Computed values

HfSiO4 (I41/amd), N on O's site next to Ti on Hf's site, charge +1 / r2SCAN (remark: such values missed their lab check) / initial-state O 1s binding-energy shift from the perfect crystal (one atom 3.9 Å from the defect's centre) 0.19 eV / initial-state O 1s binding-energy shift from the perfect crystal (one atom 4.1 Å from the defect's centre) 0.66 eV / initial-state O 1s binding-energy shift from the perfect crystal (one atom 5.4 Å from the defect's centre) 0.42 eV
m-HfO₂, niobium dopant on a hafnium site neighboring a nitrogen interstitial defect (Nb_Hf–Nᵢ), charge +2 / r2SCAN (remark: such values missed their lab check) / initial-state O 1s binding-energy shift from the perfect crystal (one atom 2.9 Å from the defect's centre) 0.90 eV / initial-state O 1s binding-energy shift from the perfect crystal (one atom 3.1 Å from the defect's centre, the lower in value of 2 sorts there) 0.29 eV / initial-state O 1s binding-energy shift from the perfect crystal (one atom 3.1 Å from the defect's centre, the higher in value of 2 sorts there) 0.37 eV / initial-state O 1s binding-energy shift from the perfect crystal (one atom 3.5 Å from the defect's centre) 0.45 eV / initial-state O 1s binding-energy shift from the perfect crystal (one atom 3.7 Å from the defect's centre) 0.29 eV
ordered Hf₀.₅Zr₀.₅O₂ (Pc), lanthanum dopant on a hafnium site neighboring the oxygen vacancy (LaHf–VO), polar orthorhombic phase, Hf and Zr in alternate (001) planes, charge -1, on the O site with 2 Hf at 2.04 to 2.13 Å and 1 Zr at 2.17 Å / r2SCAN (remark: such values missed their lab check) / initial-state O 1s binding-energy shift from the perfect crystal (one atom 3.0 Å from the defect's centre, the higher in value of 2 sorts there) 0.06 eV / initial-state O 1s binding-energy shift from the perfect crystal (one atom 3.1 Å from the defect's centre) -0.46 eV / initial-state O 1s binding-energy shift from the perfect crystal (one atom 3.3 Å from the defect's centre) -0.17 eV / initial-state O 1s binding-energy shift from the perfect crystal (one atom 3.4 Å from the defect's centre, the 3rd highest in value of 3 sorts there) -0.36 eV / initial-state O 1s binding-energy shift from the perfect crystal (one atom 3.4 Å from the defect's centre, the 2nd highest in value of 3 sorts there) -0.06 eV / initial-state O 1s binding-energy shift from the perfect crystal (one atom 3.4 Å from the defect's centre, the highest in value of 3 sorts there) 0.00 eV
monoclinic ZrO2 (P21/c), Nb on Zr's site next to Sr on Zr's site, charge -1 / r2SCAN (remark: such values missed their lab check) / initial-state O 1s binding-energy shift from the perfect crystal (one atom 4.2 Å from the defect's centre) -0.43 eV / initial-state O 1s binding-energy shift from the perfect crystal (one atom 4.3 Å from the defect's centre) -0.43 eV